Calculated properties

With PET-OMAD-S (machine-learned potential), we obtain for Al2NP [R3m, #160] (+1% axial strain along [1-100] at fixed cross-section) a lowest optical-branch frequency at the BZ center (negative for an imaginary mode) of 151.2 cm-1.